CHCCH* → CHC* + CH* on Ru(10-11) by harmonic transition-state theory on RPBE//rev-vdW-DF2 (remark: no saddle, as the path falls straight to the products) -> log10 of the forward rate constant in s⁻¹ at 200 °C 5.1, log10 of the forward rate constant in s⁻¹ at 300 °C 6.5, log10 of the forward rate constant in s⁻¹ at 400 °C 7.4, base-10 logarithm of the per-site reverse rate constant in s⁻¹ at 300 °C and unit coverages -0.4